First-principles data

According to DFT (LDA), Sr-doped polar orthorhombic Hf$_{0.5}$Zr$_{0.5}$O$_{2}$ (Pca2₁) with Sr on 3.12% of cation sites and charge-compensating vacancies on 1.56% of O sites ((001) film, ε$_{xx}$ = ε$_{yy}$ = +3%, single SQS cell (Zr$_{16}$Hf$_{15}$SrO$_{63}$), lowest unconstrained switching pathway found, 32 f.u. switched) (remark: not checked against measurements; the path passes a structure below both polar states; its saddle is one of uniform reversal) has a polarization reversal barrier of 13.2 meV per formula unit.

According to DFT (r2SCAN), a Zn atom (neighbours O at 1.91, 1.97 and 2.05 Å; H at 1.87 Å; nearest metal Zn at 3.12 Å; 1.87 Å from the defect) at an O vacancy holding one H (charge +1; as H on metal; the missing O was bonded to 2 In and 2 Zn; nearest metals Zn at 1.9 Å, In at 2.0 Å, Zn at 2.3 Å, In at 2.4 Å and Ga at 3.4 Å) in a-InGaZnO$_{4}$ model prepared by cooling at 3 K/ps (remark: not checked against measurements; a learned potential made the glass; without the cell's charged background, about 0.2 eV higher per unit of positive charge; with the core hole its sign may differ) has an initial-state Zn 1s core-level shift (CLS) from the mean Zn binding energy in the defect-free film of 0.57 eV and an initial-state chemical shift of the Zn 1s XPS binding energy from the same atom's defect-free value of 0.62 eV.

At the r²SCAN on r²SCAN+rVV10 geometries level, a C atom (bonded to O and Mo, and to N of the surface; C-O 1.33 Å, C-Mo 2.22 Å, C-surface N 1.35 Å) of intact adsorbed Mo(CO)6 on clean AlN(10-10) (1.08 nm⁻² coverage) (remark: a bond of the surface opens) shows a Bader atomic charge q(C) in the electronic ground state of 1.05 e.

At the binary-encounter-Bethe (BEB) theory on G0W0 levels//ωB97X-D3(BJ) level, gaseous BH(NHMe)2 (name: bis(methylamino)borane) (remark: not checked against measurements) shows an electron-impact ionization rate constant (Maxwellian EEDF, T$_{e}$ = 2 eV) of 3.7e-16 m³/s, an electron-impact ionization rate constant (Maxwellian EEDF, T$_{e}$ = 3 eV) of 2.8e-15 m³/s, an electron-impact ionization rate constant (Maxwellian EEDF, T$_{e}$ = 5 eV) of 1.8e-14 m³/s and an electron-impact ionization rate constant (Maxwellian EEDF, T$_{e}$ = 10 eV) of 9.2e-14 m³/s.

According to PBE0-D3(BJ)/SMD//B3LYP-D4 with no outer waters, the aqueous conversion of [Cd(C2H8N2)(OH)(H2O)2]⁺ (distorted trigonal bipyramidal, singlet, ligand bound by 2 amine N) to [Cd(C2H8N2)(OH)(H2O)]⁺ (tetrahedral, singlet, ligand bound by 2 amine N) (balanced by liquid water; ligand, in any protonation state: ethylenediamine) (remark: not checked against measurements) has a ΔG° at 25 °C of -6.1 kJ/mol.

At the HSE06+rVV10 on r²SCAN+rVV10 geometries level, one Mn atom on free-standing pristine monolayer 1H-WSe2, at 4% biaxial tension (remark: not checked against measurements; a trap on the path costs more to leave; assumes that the spin changes freely) shows a penetration barrier through the sheet from the landing site of 0.95 eV.

At the rev-vdW-DF2 level, Zr in place of one Si atom 2.3 Å below the Mo/Si-terminated tetragonal MoSi2(110) surface (Zr relaxes off the site) (remark: a host atom moved far off its site) shows a vertical position of Zr above the clean surface's outermost atoms of -1.42 Å, an off-site relaxation distance of zirconium of 0.87 Å, a Zr–Mo nearest-neighbour distance of 2.54 Å, a Zr–Si nearest-neighbour distance of 2.69 Å, an AIM atomic charge q_Zr of 1.24 e and a maximum host-atom displacement of 1.23 Å.

At the PBEsol on HSE06 geometries level, the Te$_\text{Si}$–Sn$_\text{Si}$ complex in diamond cubic Si (charge +1, spin 1/2, about C3v symmetry, nucleus: Si with 4 Si at 2.35 to 2.36 Å, 5.74 Å from the atom with the most spin, mean of 3 alike) (remark: probably depends on the cell's size) shows an integrated spin magnetization in the atom's Voronoi volume of 0.004 electrons.